Q: What does CCSD(T)//ωB97X-D3(BJ) give for the splitting of a free SnFI3 molecule into neutral SnFI2 and I fragments (remark: not checked against measurements)?
A: The BDE at 0 K is 2.32 eV.

Task: estimate the r2SCAN+rVV10 result for CF2 adsorbed on bare GaAs(110) (coverage 0.74 per nm², intact) (remark: a bond of the surface opens).
Answer: d_min(C_ads-As_surf) 2.05 Å, d_min(C_ads-Ga_surf) 1.98 Å and maximum change in C–F bond length upon adsorption 0.078 Å

Q: What does PBE0-D3(BJ) give for the gas-phase reaction BCl2(OEt) → BCl2(OH) + C2H4?
A: The magnitude of the imaginary vibrational frequency at the first-order saddle point is 1414 cm^-1, the r‡(C···H), breaking is 1.284 Å, the r‡(O···C), breaking is 2.106 Å and the length of the incipient O-H bond at the first-order saddle point is 1.404 Å.

Task: estimate the DFT-r2SCAN result for the 11 non-hydroxyl O atoms (those within 4 Å of the defect) at interstitial H (charge -1; as a hydroxyl; nearest metals Ga at 2.3 Å, Ga at 2.5 Å, Zn at 2.8 Å, In at 2.9 Å and In at 3.0 Å) in amorphous InGaZnO4 (remark: not checked against measurements; a learned potential made the glass; it may ionize in a larger cell; metals trap two of the electrons, and in HSE06 such forms are almost never as stable as charge +1; includes a lasting rearrangement of the glass; without the cell's charged background, about 0.2 eV higher per unit of positive charge).
Answer: mean initial-state chemical shift in O 1s binding energy with respect to the same sites in the defect-free host -0.16 eV

Q: What does HSE06 on r2SCAN geometries give for an In atom (bonded to 5 O at 2.06 to 2.22 Å) in amorphous indium zinc oxide with an atomic In:Zn ratio of 5:1 (defect-free quenched configuration #2) (remark: such values missed their lab check, which had only other elements; a learned potential made the glass)?
A: The ¹¹⁵In NQCC (C_Q) is 131 MHz.

Q: What does HSE06 (partly with r2SCAN force constants) + T-matrix and Boltzmann transport give for the point defect Mo_B in cubic BAs (F-43m, No. 216) (q = +1, 2S = 2, no scattering by free electrons or holes) (remark: the same calculation in r2SCAN missed its lab check on dopants that give free carriers; leaves out scattering by the defect's spin or reorientation; from a small supercell, whose images affect the defect strongly)?
A: The concentration of defects at which the phonon thermal conductivity at 300 K falls by 10% is 3.5e+17 per cm³ and the concentration of defects at which the phonon thermal conductivity at 300 K falls by 50% is 3.7e+18 per cm³.

Q: What does r2SCAN with HSE06 band edges give for the point defect Fe_Ti in tetragonal PbTiO3 (P4mm, No. 99) (remark: such peaks were too low in GaN; this method missed its lab check on levels)?
A: The emission peak energy for radiative hole capture in charge state -2 is 2.03 eV.

Task: estimate the dielectric-dependent range-separated hybrid r2SCAN result for Se_S in free-standing monolayer 1T-SnS2 (remark: a charge is only barely stable).
Answer: stable charge state at midgap Fermi level 0.00 e, stable charge state, max. 2 e and minimum stable charge state 0.00 e

Task: estimate the CCSD(T)//ωB97X-D3(BJ) result for gaseous SnH2I (name: dihydridoiodotin) (remark: not checked against measurements).
Answer: IE_v 8.21 eV, adiabatic ionisation potential (AIP) 7.53 eV and adiabatic electron affinity 2.71 eV

Task: estimate the rev-vdW-DF2 result for a single Sb_Rh defect on a site 2.2 Å under the stepped (211) surface of Rh.
Answer: height h of Sb above the top atoms of the bare surface -2.18 Å, off-center displacement of Sb 0.05 Å, shortest Sb–Rh distance 2.64 Å, Bader charge on Sb 0.80 e and maximum relaxation distance of any host atom 0.08 Å

Q: What does ωB97M-V//r2SCAN+rVV10 with a CCSD(T) cluster correction give for the etch step (*CH2)(*O)2SiF + HF(g) + H2O(g) → (*O)2SiF2 + *CH3 + H2O(g) (HF breaking the Si-C back bond, with H2O as the proton's relay; CH2 in place of one of the site's O neighbours) on hydroxylated low-cristobalite SiO2(101) with 4.9 non-geminal silanols per nm² (1.63 nm² slab cell) (remark: not checked against measurements)?
A: The co-adsorption energy of both molecules before reaction (negative if bound) is -1.15 eV, the overall reaction energy, separated reactants to separated products is -0.52 eV, the ΔE_rxn (separated reactants → adsorbed products, before desorption) is -1.05 eV and the desorption energy of the product molecule is 0.53 eV.

Q: What does ωB97M-V/SMD//B3LYP-D4 with no outer waters give for [Cu(C4H4NO2)(H2O)4]+ in water (square pyramidal, doublet, ligand bound by 1 amide N; ligand, in any protonation state: succinimidate)?
A: The Wiberg bond order from Cu to the ligand's amide N is 0.28, the lowest Wiberg index between copper and an aqua ligand is 0.07 and the largest Cu–water Wiberg bond order is 0.20.

Task: estimate the rev-vdW-DF2//r2SCAN+rVV10 result for the TiBr4/Si(100) adsorption system, bare p(2×2) substrate with buckled dimers (coverage 0.85 per nm², reacted: split into TiBr3 (on Si) and Br (on Si), 1 Br-Ti bond opened) (remark: the same calculation in r2SCAN+rVV10 missed its lab check; other products may be lower).
Answer: reactive adsorption energy E_ads vs. gas-phase adsorbate (more negative = stronger binding) -2.17 eV

Task: estimate the r2SCAN-D4//ωB97X-D3(BJ) result for gaseous NiHCl (name: chlorohydridonickel) (remark: not checked against measurements).
Answer: IE_v 10.73 eV, adiabatic IE with rearrangement upon ionization 8.84 eV, E(neutral) − E(anion) with both at the neutral equilibrium geometry 2.18 eV, adiabatic electron affinity 2.34 eV and negative-ion vertical detachment energy 2.55 eV

Task: estimate the ωB97M-V/SMD//B3LYP-D4 result for the aqueous-phase reaction of HF and H3O⁺ with the Si cluster model Si(SiH3)2(OH)-SiH3 that breaks the Si–Si bond (extra explicit H2O: 3, etchant: 1 mol/L, preassociated, mechanism: associative) (remark: this method missed its lab check).
Answer: gas-phase electronic contribution to ΔG‡ at 25 °C 143.3 kJ/mol, implicit solvation contribution to the free energy barrier at 25 °C -92.3 kJ/mol, ΔZPVE term in ΔG‡ (25 °C) 13.6 kJ/mol, thermal enthalpy term ΔH‡_therm of the Gibbs energy of activation at 25 °C -0.6 kJ/mol and entropic contribution (−TΔS‡) to the Gibbs free energy of activation at 25 °C 55.0 kJ/mol

Task: estimate the transition-state theory on optB88-vdW//r2SCAN+rVV10 result for the reaction PhSH → SPh* + H* (by S-H scission; PhSH = benzenethiol) on amorphous Al2O3 with 7.2 OH per nm² (1.11 nm² cell, gas at 10 Pa) (remark: r2SCAN+rVV10 missed its lab check on sticking probabilities; one patch of a glass that a learned potential made; the slab has a lower form; with estimated vibrations).
Answer: log10 of the rate constant from the adsorbed state in s⁻¹ at 250 °C 4.0